CdMn4Se4Te (Cm) | GGA-PBEsol (remark: not the ground state) | ⟨d⟩ from the Mn site to its 4 NNs 2.565 Å
Mn4ZnSSeTe3 (Cm) | r²SCAN (remark: not the ground state) | ⟨d⟩ from the Mn site to its 4 NNs 2.670 Å
Ag2MnSiS3Se (Cm) | HSE | ⟨d⟩ from the Mn site to its 4 NNs 2.502 Å
MgMnSe2 (Cm) | r²SCAN (remark: not the ground state) | ⟨d⟩ from the Mn site to its 4 NNs 2.555 Å